| Crystal | System | Functional | Remark | Result |
|---|---|---|---|---|
| InGaZnO4 in a low-density amorphous state at 5.24 g/cm³ | In atom (neighbours O at 2.03, 2.06, 2.07 and 2.08 Å; nearest metal In at 3.36 Å; 5.95 Å from the defect) at an O vacancy holding one H (charge 0; as H on metal; the missing O was bonded to 2 Ga and 1 Zn; nearest metals Ga at 1.8 Å, Ga at 1.8 Å, In at 3.0 Å, Zn at 3.1 Å and Zn at 4.0 Å) | LAK on r²SCAN geometries | a learned potential made the glass; this form is never the stable one in HSE06 | s-like net spin within the atom's PAW radius 0.002 electrons; atomic p spin population (PAW sphere) 0.001 electrons; nd↑ − nd↓ in the atom's PAW sphere 0.000 electrons |
| In-Ga-Zn oxide (amorphous, 1:1:2 metal atomic ratio) | O atom (neighbours Ga at 1.88 Å (which has 3 O), Ga at 1.88 Å (4 O), In at 2.17 Å (4 O); 5.83 Å from the defect) at an O vacancy (charge +1; the missing O was bonded to 2 Ga and 1 Zn; nearest metals Ga at 1.9 Å, Zn at 2.3 Å, Ga at 2.4 Å, Zn at 3.1 Å and Ga at 3.5 Å) | HSE06 on r²SCAN geometries | a learned potential made the glass; this form is never the stable one in HSE06 | s-like net spin within the atom's PAW radius 0.012 electrons; atomic p spin population (PAW sphere) 0.046 electrons |
| amorphous In-Ga-Zn oxide (In:Ga:Zn = 2:3:1) | O atom (neighbours Zn at 2.01 Å (which has 5 O), In at 2.15 Å (6 O), In at 2.22 Å (4 O), In at 2.28 Å (6 O); 3.53 Å from the defect) at an O vacancy holding one H (charge 0; as H on metal; the missing O was bonded to 1 In, 1 Ga and 1 Zn; nearest metals Ga at 1.9 Å, Zn at 2.0 Å, In at 2.1 Å, In at 3.2 Å and In at 3.2 Å) | HSE06 on r²SCAN geometries | a learned potential made the glass; it may ionize in a larger cell; this form is never the stable one in HSE06 | s-like net spin within the atom's PAW radius 0.012 electrons; atomic p spin population (PAW sphere) 0.055 electrons |
| In-Ga-Zn oxide (amorphous, 1:4:1 metal atomic ratio) | O atom (neighbours Ga at 1.91 Å (which has 3 O), In at 2.10 Å (5 O), In at 2.14 Å (6 O); 2.6 Å from the defect) at an O vacancy with one H 2.2 Å away (charge 0; as H on metal; the missing O was bonded to 3 Ga; the metals nearest to the vacant site are Ga at 1.6 Å, Ga at 1.7 Å, Ga at 2.4 Å, Ga at 3.7 Å and Ga at 3.7 Å) | LAK on r²SCAN geometries | a learned potential made the glass; this form is never the stable one in HSE06 | s-like net spin within the atom's PAW radius 0.000 electrons; atomic p spin population (PAW sphere) 0.018 electrons |